Computed values

1. Zn/O co-substituted wurtzite Al0.75Sc0.25N (8.33% of cation sites Zn, 8.33% of anion sites O), stress-free, one quasi-random Al32Sc12Zn4N44O4 cell, single domain: r2SCAN meta-GGA (remark: not checked against measurements) piezoelectric constant e33 2.26 C/m², piezoelectric constant e31 -0.69 C/m², piezoelectric constant e15 -0.27 C/m², piezoelectric constant e31,f of a clamped film -1.88 C/m²
2. polar orthorhombic (Pca21) HfO2 with Ce on 12.5% of the cation sites, (111) film at 0% biaxial strain, one quasi-random Hf28Ce4O64 cell, single domain, axis 1 the long one and 3 along the polarization as counted from fluorite: DFT (PBEsol) (remark: not checked against measurements) piezoelectric constant e33 -1.40 C/m², piezoelectric constant e31 -1.39 C/m², piezoelectric constant e32 -1.27 C/m², piezoelectric constant e15 -0.15 C/m², piezoelectric constant e24 0.69 C/m²
3. polar Pca2₁ phase of HfO2 with 3.12 cat.% Si and 3.12 cat.% Ti, stress-free, one quasi-random Hf30SiTiO64 cell, single domain, axis 1 the long one and 3 along the polarization as counted from fluorite: DFT (PBEsol) (remark: not checked against measurements) piezoelectric constant e33 -1.68 C/m², piezoelectric constant e31 -2.67 C/m², piezoelectric constant e32 -1.80 C/m², piezoelectric constant e15 -0.60 C/m², piezoelectric constant e24 0.96 C/m²
4. wurtzite GaN containing 8.33 at.% scandium relative to total cations, (0001) film at 0% biaxial strain, one quasi-random Ga44Sc4N48 cell, single domain: r2SCAN+rVV10 (remark: not checked against measurements) piezoelectric constant e33 0.99 C/m², piezoelectric constant e31 -0.47 C/m², piezoelectric constant e15 -0.30 C/m², piezoelectric constant e31,f of a clamped film -0.78 C/m²
5. Al0.67Sc0.33N (wurtzite), Ca content 2.08% and Hf content 2.08% of cation sites, stress-free, one quasi-random Al30Sc16HfCaN48 cell, single domain: r2SCAN meta-GGA (remark: not checked against measurements) piezoelectric constant e33 2.47 C/m², piezoelectric constant e31 -0.68 C/m², piezoelectric constant e15 -0.23 C/m², piezoelectric constant e31,f of a clamped film -2.28 C/m²
6. wurtzite GaN containing 66.7 at.% scandium relative to total cations, stress-free, one quasi-random Sc32Ga16N48 cell, single domain: r2SCAN+rVV10 (remark: not checked against measurements) piezoelectric constant e33 5.06 C/m², piezoelectric constant e31 -0.89 C/m², piezoelectric constant e15 -0.04 C/m², piezoelectric constant e31,f of a clamped film -4.86 C/m²
7. AlN (wurtzite), Zn content 8.33% and Ti content 8.33% of cation sites, (0001) film at +1% biaxial strain, one quasi-random Al40Zn4Ti4N48 cell, single domain: DFT-LDA (remark: not checked against measurements) piezoelectric constant e33 2.19 C/m², piezoelectric constant e31 -0.61 C/m², piezoelectric constant e15 -0.24 C/m², piezoelectric constant e31,f of a clamped film -1.53 C/m²
8. AlN (wurtzite), Zn content 16.7% and Ti content 16.7% of cation sites, (0001) film at 0% biaxial strain, one quasi-random Al32Zn8Ti8N48 cell, single domain: r2SCAN meta-GGA (remark: not checked against measurements) piezoelectric constant e33 1.53 C/m², piezoelectric constant e31 -0.51 C/m², piezoelectric constant e15 -0.22 C/m², piezoelectric constant e31,f of a clamped film -1.13 C/m²
9. polar orthorhombic (Pca21) ZrO2 with Gd on 12.5% of the cation sites and compensating vacancies on 3.12% of the O sites, (001) film at 0% biaxial strain, one quasi-random Zr28Gd4O62 cell, single domain, axis 1 the long one and 3 along the polarization as counted from fluorite: r2SCAN+rVV10 (remark: not checked against measurements; a more distorted form of the stress-free polar phase is lower) piezoelectric constant e33 -1.09 C/m², piezoelectric constant e31 -0.14 C/m², piezoelectric constant e32 -1.17 C/m², piezoelectric constant e15 0.04 C/m², piezoelectric constant e24 0.84 C/m²
10. wurtzite AlN containing 33.3 at.% indium relative to total cations, (0001) film at +1% biaxial strain, one quasi-random Al32In16N48 cell, single domain: DFT (PBEsol) (remark: not checked against measurements) piezoelectric constant e33 1.47 C/m², piezoelectric constant e31 -0.54 C/m², piezoelectric constant e15 -0.34 C/m², piezoelectric constant e31,f of a clamped film -1.04 C/m²
11. wurtzite GaN with Mg on 8.33% of the cation sites and Hf on 8.33% of the cation sites, stress-free, one quasi-random Ga40Mg4Hf4N48 cell, single domain: r2SCAN meta-GGA (remark: not checked against measurements) piezoelectric constant e33 1.17 C/m², piezoelectric constant e31 -0.46 C/m², piezoelectric constant e15 -0.27 C/m², piezoelectric constant e31,f of a clamped film -0.84 C/m²
12. polar orthorhombic (Pca21) ZrO2 with Si on 6.25% of the cation sites, stress-free, one quasi-random Zr30Si2O64 cell, single domain, axis 1 the long one and 3 along the polarization as counted from fluorite: DFT (PBEsol) (remark: not checked against measurements) piezoelectric constant e33 -1.58 C/m², piezoelectric constant e31 -1.63 C/m², piezoelectric constant e32 -1.65 C/m², piezoelectric constant e15 -0.30 C/m², piezoelectric constant e24 0.86 C/m²
13. polar orthorhombic (Pca21) Hf0.5Zr0.5O2 with Ce on 12.5% of the cation sites, (001) film at +2% biaxial strain, one quasi-random Hf14Zr14Ce4O64 cell, single domain, axis 1 the long one and 3 along the polarization as counted from fluorite: r2SCAN+rVV10 (remark: not checked against measurements) piezoelectric constant e33 -2.34 C/m², piezoelectric constant e31 -2.95 C/m², piezoelectric constant e32 -1.96 C/m², piezoelectric constant e15 -0.50 C/m², piezoelectric constant e24 0.48 C/m²
14. anion-substituted WZ GaN ([As] = 2.08% of anions), stress-free, Ga48N47As cell, single domain: DFT-LDA (remark: not checked against measurements) piezoelectric constant e33 0.77 C/m², piezoelectric constant e31 -0.44 C/m², piezoelectric constant e15 -0.30 C/m², piezoelectric constant e31,f of a clamped film -0.63 C/m²
15. polar Pca2₁ phase of Hf0.5Zr0.5O2 with 6.25 cat.% Lu and 6.25 cat.% Ta, stress-free, one quasi-random Hf14Zr14Lu2Ta2O64 cell, single domain, axis 1 the long one and 3 along the polarization as counted from fluorite: DFT-LDA (remark: not checked against measurements) piezoelectric constant e33 -1.57 C/m², piezoelectric constant e31 -1.28 C/m², piezoelectric constant e32 -1.47 C/m², piezoelectric constant e15 -0.17 C/m², piezoelectric constant e24 0.75 C/m²
16. wurtzite GaN containing 20.8 at.% scandium relative to total cations, stress-free, one quasi-random Ga38Sc10N48 cell, single domain: DFT (PBEsol) (remark: not checked against measurements) piezoelectric constant e33 1.28 C/m², piezoelectric constant e31 -0.49 C/m², piezoelectric constant e15 -0.28 C/m², piezoelectric constant e31,f of a clamped film -1.00 C/m²